crystal & symmetry & case & theory & remark & result & experiment \\
\hline
B3 BeSe & - & +1% (001) biaxial strain, out-of-plane dimension fixed & HSE06 & - & theoretical smallest direct gap 5.208 eV & unstrained BeSe (zincblende, F-43m): smallest direct gap = 5.5 eV (direct gap at zone centre) \\
Li2LaAlO4 & I-42m & - & r²SCAN & without LO-TO splitting & highest zone-center phonon 698 cm-1 & - \\
CaRu2S4O2 & C2 & - & PBEsol & without LO-TO splitting & highest zone-center phonon 540 cm-1 & - \\
Pb4SnS3Te2 & Imm2 & - & PBEsol & - & formation energy -0.41 eV/atom & - \\
Zn2HfO4 & C2/m & -0.5% isotropic strain within the (010) plane & r²SCAN+D3(BJ)-ATM & - & theoretical band gap 3.36 eV & - \\
WMoRhCu & Pmmm & - & r²SCAN & - & lowest optical phonon at the zone centre (negative if imaginary) 132.4 cm⁻¹; electron-phonon coupling constant λ 1.431; electrons' mean free path at 300 K 2.798 nm & - \\
La4CuIn3 & Pmm2 & +1% uniaxial strain along [010] & r²SCAN & - & lowest optical phonon at the zone centre (negative if imaginary) 22.15 cm⁻¹ & - \\
CuPt2Zn & I-4m2 & - & HSE06 & - & volume 14.2 Å³/atom & - \\